{"formula": "a-InGaZnO4 (cooling rate 270 K/ps)", "case": "Ga atom (bonded to 4 O; 2.67 Å from the defect) at interstitial H (charge +1; as a hydroxyl; nearest metals Ga at 2.3 Å, In at 2.5 Å, Ga at 2.5 Å, Zn at 2.6 Å and Ga at 2.7 Å)", "xc": "LAK on r2SCAN geometries", "remark": "such values missed their lab check; a learned potential made the glass", "⁷¹Ga quadrupole coupling constant (C_Q) [MHz]": 17.9}